DFT results

Calculations on indium interstitial migration in germanium (path: the lowest for long-range travel, charge +1) with DFT-r2SCAN (remark: a rival form or path lies close; this method missed its lab check) yield a lowest principal value of the saddle's elastic dipole less the ground state's orientation average (positive if it expands the crystal) of -3.2 eV, a middle principal value of the saddle's elastic dipole less the ground state's orientation average (positive if it expands the crystal) of 3.9 eV and a highest principal value of the saddle's elastic dipole less the ground state's orientation average (positive if it expands the crystal) of 7.2 eV.